crystal & symmetry & system & method & remark & result \\
\hline
trigonal SnSi3C2Ge2 & P3m1 & - & r2SCAN & - & electronic DOS in a window of about ±0.2 eV centered on the Fermi energy 0.095 states/eV per atom \\
tetragonal Ir8Al & I4/mmm & (001) facet, slab thickness = 7.7 Å & TM & - & electronic DOS in a window of about ±0.2 eV centered on the Fermi energy 1.236 states/eV per atom \\
orthorhombic ScZr4In & Cmmm & (010) facet, slab thickness = 21.2 Å & PBEsol & - & electronic DOS in a window of about ±0.2 eV centered on the Fermi energy 1.387 states/eV per atom \\
monoclinic WSb2S & C2/m & (010) facet, slab thickness = 6.4 Å & r2SCAN & - & electronic DOS in a window of about ±0.2 eV centered on the Fermi energy 0.384 states/eV per atom \\
tetragonal TiNi4 & I4/m & (110) facet, slab thickness = 4.0 Å & WC & doubtful: the average over energy may be far from the value at the Fermi level itself, and can even change the other way & electronic DOS in a window of about ±0.2 eV centered on the Fermi energy 1.487 states/eV per atom \\
monoclinic NbMo2S2Se4 & Cm & nanosheet, 1L & rVV10 & - & electronic DOS in a window of about ±0.2 eV centered on the Fermi energy 0.518 states/eV per atom \\
orthorhombic WAlO4 & Cmmm & - & PBEsol & - & electronic DOS in a window of about ±0.2 eV centered on the Fermi energy 0.206 states/eV per atom \\
rhombohedral Co3Ga2Al2 & R-3m & (0001) facet, slab thickness = 19.2 Å & r2SCAN & - & electronic DOS in a window of about ±0.2 eV centered on the Fermi energy 0.743 states/eV per atom \\
tetragonal RuRh4Al5 & P4/mmm & (101) facet, slab thickness = 11.7 Å & r²SCAN+SOC & - & electronic DOS in a window of about ±0.2 eV centered on the Fermi energy 0.375 states/eV per atom \\
B1 tantalum carbide & - & (001) facet, slab thickness = 4.4 Å & LDA & - & electronic DOS in a window of about ±0.2 eV centered on the Fermi energy 0.369 states/eV per atom \\
SrIrNiZn & - & slab model of the (11-20) surface, ≈8 Å thick, Ir → Pt substitution at the outermost Ir sites & r2SCAN & - & electronic DOS in a window of about ±0.2 eV centered on the Fermi energy 0.628 states/eV per atom \\
tetragonal MgNbPt2 & P4/mmm & (110) facet, slab thickness = 4.0 Å & HSE06 & - & electronic DOS in a window of about ±0.2 eV centered on the Fermi energy 0.567 states/eV per atom \\
TiPtSi2 & Pmn21 & (100) surface, 6.0 Å film & r²SCAN+SOC & - & electronic DOS in a window of about ±0.2 eV centered on the Fermi energy 0.559 states/eV per atom \\
monoclinic La2PdGe2 & C2/m & - & HSE06 & - & electronic DOS in a window of about ±0.2 eV centered on the Fermi energy 0.379 states/eV per atom \\
tetragonal PtNi4 & I4/m & (110) facet, slab thickness = 4.0 Å & PBEsol & - & electronic DOS in a window of about ±0.2 eV centered on the Fermi energy 2.015 states/eV per atom; spin polarization around the Fermi energy -69.32 %; largest single-site spin moment (m_max) 0.838 Bohr magnetons \\
Mg6InGa5 & C2/m & (010) surface, 19.3 Å film & HSE06 & - & electronic DOS in a window of about ±0.2 eV centered on the Fermi energy 0.356 states/eV per atom \\
MgIrZn & - & slab model of the (110) surface, ≈9 Å thick, Mg → Al substitution at the outermost Mg sites & r2SCAN & - & electronic DOS in a window of about ±0.2 eV centered on the Fermi energy 0.508 states/eV per atom \\
tetragonal Rh3Ni & I4/mmm & (100) facet, slab thickness = 3.7 Å & PBEsol & - & electronic DOS in a window of about ±0.2 eV centered on the Fermi energy 2.035 states/eV per atom; spin polarization around the Fermi energy -19.55 %; largest single-site spin moment (m_max) 0.459 Bohr magnetons \\
rhombohedral ScZr3Ru4 & R-3m & (10-10) facet, slab thickness = 6.6 Å & PBEsol & - & electronic DOS in a window of about ±0.2 eV centered on the Fermi energy 0.774 states/eV per atom \\
tetragonal Sc5Pd4Au & P4/mmm & (101) facet, slab thickness = 12.8 Å & r²SCAN+SOC & - & electronic DOS in a window of about ±0.2 eV centered on the Fermi energy 0.652 states/eV per atom \\
orthorhombic CaMgCu & Pbcm & (100) facet, slab thickness = 11.4 Å & HSEsol & doubtful & electronic DOS in a window of about ±0.2 eV centered on the Fermi energy 0.437 states/eV per atom \\
monoclinic SrPt2InSb & P21/m & (010) facet, slab thickness = 6.8 Å & HISS+SOC & - & electronic DOS in a window of about ±0.2 eV centered on the Fermi energy 0.494 states/eV per atom \\
BaPdP & I41md & (100) surface, 6.6 Å film & r2SCAN & - & electronic DOS in a window of about ±0.2 eV centered on the Fermi energy 0.827 states/eV per atom \\
trigonal Co2AuCuSn4 & P-3m1 & (11-20) facet, slab thickness = 10.1 Å & r²SCAN+SOC & - & electronic DOS in a window of about ±0.2 eV centered on the Fermi energy 0.661 states/eV per atom \\
rhombohedral La2PTe & R3m & (11-20) facet, slab thickness = 17.0 Å & BEEF-vdW & - & electronic DOS in a window of about ±0.2 eV centered on the Fermi energy 0.655 states/eV per atom \\
Y3Au2Ag3 & P-62m & - & TM & - & electronic DOS in a window of about ±0.2 eV centered on the Fermi energy 0.623 states/eV per atom \\
Pd2NiTe4 & C2/m & (001) surface, 11.6 Å film & r2SCAN & - & electronic DOS in a window of about ±0.2 eV centered on the Fermi energy 0.634 states/eV per atom \\
TiTaMo2 & Cmcm & (001) surface, 6.7 Å film & HSE12 & - & electronic DOS in a window of about ±0.2 eV centered on the Fermi energy 0.604 states/eV per atom \\
AuAsTe & - & slab model of the (010) surface, film thickness ~8 Å, plane indexed on the ordered lattice, Bi replacing the outermost As atoms & LDA & - & electronic DOS in a window of about ±0.2 eV centered on the Fermi energy 0.382 states/eV per atom \\
hexagonal hafnium digermanide & P6222 & (0001) facet, slab thickness = 16.3 Å & HSEsol & doubtful & electronic DOS in a window of about ±0.2 eV centered on the Fermi energy 0.379 states/eV per atom \\
rhombohedral LaPdAg2In4 & R-3m & (10-10) facet, slab thickness = 4.0 Å & AM05 & - & electronic DOS in a window of about ±0.2 eV centered on the Fermi energy 0.869 states/eV per atom \\
monoclinic Mn2TiS4 & Cm & - & r2SCAN & - & electronic DOS in a window of about ±0.2 eV centered on the Fermi energy 0.269 states/eV per atom; spin polarization around the Fermi energy 58.87 %; largest single-site spin moment (m_max) 4.358 Bohr magnetons \\